DFT results

- WSnS2Se2 in P3m1: rev-vdW-DF2 formation energy -0.3 eV per atom
- Se7SnZn6 in I4/mmm, tetragonal: rev-vdW-DF2 (remark: doubtful: it includes the strain energy of another functional's geometry) formation energy -0.4 eV per atom
- ordered K0.5Na0.5TaO3 in P4/mmm, tetragonal: SevenNet-l3i5 (machine-learned potential) formation energy -2.7 eV per atom
- ordered Hf0.4Zr0.6Se2 in I4/mmm, tetragonal: MACE-MPA-0 (machine-learned potential) formation energy -1.0 eV per atom